DFT-PBEsol run on boundary diffusion of W along the commensurate (coincidence) Rh(111)/3C-SiC(111) interface, Si termination, lattices matched 4:3 by surface cells, in-plane rotation 30°, SiC lattice strained to fit by 0.7% and 0.7% (remark: the same calculation in r2SCAN missed its lab check; an idealized interface) finished: diffusion barrier of the W_RhV_Rh pair along [-101] = 2.55 eV, diffusion barrier of the W_RhV_Rh pair along [1-21] = 2.55 eV